DFT results

A neutral O vacancy in ScOF [Fddd] (48-atom cell) was studied in HSE06, where its calculated largest eigenvalue gap in the neighborhood of the Fermi level equals 4.208 eV and its calculated gap between the highest occupied and lowest unoccupied levels equals 2.380 eV. Within PBEsol, the (111) surface of L12 CrPt3 [Pm-3m] (8.9 Å film) is found to have a net spin moment of 0.64 μB per atom. Mo incorporated on the Mn sublattice (site 1 of 2) in tetragonal MgMn5O8 [I-4m2, No. 119] (sublattice concentration 1/10) was studied in SCAN+rVV10 (remark: not the ground state), where its substitution energy E_sub equals 2.52 eV. Within MVS, monoclinic CrWN2 [Cm, No. 8] is found to have a DOS within ~0.4 eV of EF of 0.364 states/eV per atom and a highest spin moment of any atom of 3.089 μ_B. orthorhombic ordered Ta1.5Nb2.5N3 [Amm2, No. 38] was studied in PBEsol, where its enthalpy of formation equals -1.15 eV/atom. A neutral Cu vacancy (site 1 of 2) in TiCu6Al6 [C2/m] (26-atom cell) was studied in MS1, where its DOS within ~0.4 eV of EF equals 0.339 states/eV per atom. Within BEEF-vdW, the neutral Pb vacancy (site 2 of 4) in orthorhombic Pb6SeTe5 [Pmmm, No. 47] (vs. pure elements, 24 atoms/cell) (remark: doubtful: it includes the strain energy of another functional's geometry) is found to have a formation energy E_f of 1.92 eV. Within r2SCAN, the (10-10) surface of β-Nb2C [P-31m] (10.9 Å film) is found to have an electron work function of 3.52 eV. the orthorhombic Mn3B4 (100) surface [Immm, No. 71] (t_film = 4.4 Å) was studied in r2SCAN (remark: doubtful), where its electron work function equals 4.49 eV. the rhombohedral K4CdBi2 (11-20) surface [R-3m, No. 166] (t_film = 15.2 Å) was studied in HSE06, where its surface energy per unit area equals 0.23 J/m2. Within HSE06, Ru incorporated on the Ti sublattice in karrooite (magnesium dititanate) [Cmcm, No. 63] (sublattice concentration 1/12) (remark: doubtful: two programs disagree under PBEsol) is found to have a highest spin moment of any atom of 1.236 μ_B. Within PBEsol, the rhombohedral In5Sn (10-10) surface [R32, No. 155] (t_film = 9.9 Å) is found to have a surface energy per unit area of 0.41 J/m2.